First-principles data

Compound	Space group	Case	Method	Formation enthalpy [eV atom⁻¹]
Mg₂O₆OsTl	R3	-	DFT-HSE06	-1.60
Ba2Nb2O5	Cmcm	-	DFT-r2SCAN	-2.88
CoFeP	P6̄2m	-	OFR2	-0.50
BeCuPt₂	Fm3̄m	-	DFT-PBEsol	-0.40
Ba₃Ni₂O₉Se	R3m	-	r²SCAN+U	-1.93
Cs₂NiSe₃	C2/m	treated as non-magnetic	DFT-r2SCAN	-0.89
CrMnAsF	R-3m	-	r²SCAN+rVV10	-1.09
InNiO₃	R3	-	r²SCAN+U	-1.35
CaHf₂MnSe₆	P3̄1m	-	DFT-r2SCAN	-1.54
Co6Ir	R-3m	-	DFT-r2SCAN	0.06
AsCuF₇Sr	P1̄	-	DFT-r2SCAN	-2.70
Ti2MoGa	Fm-3m	-	DFT-r2SCAN	-0.38
As₃Sc₃Sr	P4/mmm	-	DFT-r2SCAN	-1.36
Bi₂GeSe₅	P2₁/c	-	r²SCAN+rVV10	-0.30
O₆ReTi₂	P2₁/c	-	DFT-r2SCAN	-2.73
YMnTe3	Cmcm	-	HSE06+D3	-1.15